Simulation summary

LDA run on Al2InGa3Sb6 [Cm] (remark: doubtful: it includes the strain energy of another functional's geometry) finished: formation energy = -0.1 eV atom⁻¹
PET-OMAD-S (machine-learned potential) run on SnSiGe2 [R3m], neutral V_Ge center (next to 3 Si and 1 Sn), 28-atom supercell, referenced to the pure elements finished: defect formation energy = 1.3 eV
LDA run on Fe2AsI [P4mm], two-dimensional structure, 1-layer-thick film finished: magnetic moment per atom = 1.2 Bohr magnetons per atom
LDA+SOC run on 2H-tin(IV) sulfide, two-dimensional structure, 2-layer finished: ionization energy = 6.9 eV; vs expt.: SnS2 (P-3m1): ionisation energy 6.44 eV (single crystal, 300 K, slight surface contamination, possible band bending, XPS)